Calculated properties

Q: What does r2SCAN+rVV10 give for the reaction Zn-O + NH3 → Zn-NH2 + H-O of one molecule with one Zn-O bond in amorphous ZnSnO3 (at one 2.09 Å bond picked as typical, with the attacked Zn bonded to 4 O, and the leaving O to 2 Sn and 1 Zn at angles of 95° and 140° to the bond, with the molecule beside it, before it reacts) (remark: a learned potential made the glass; other bonds change too)?
A: The Zn–O distance (attacked atom to leaving atom) is 3.27 Å, the distance from the molecule-derived N to the attacked Zn site is 2.01 Å, the distance between the attacking molecule's nitrogen and the transferring hydrogen is 1.04 Å and the distance between the leaving O and the transferred H is 1.63 Å.